Computed values

With LDA, we obtain for tetragonal CaIr<sub>2</sub>In<sub>2</sub> (I4/mmm, #139) (initial symmetry I4/mmm) (remark: doubtful: it includes the strain energy of another functional's geometry) an energy relative to the Fmmm structure of 1.26 meV/atom. With LDA, we obtain for YTaN2O (P3221) (remark: doubtful: it includes the strain energy of another functional's geometry) an energy relative to the Fmmm structure of 0.800 meV/atom.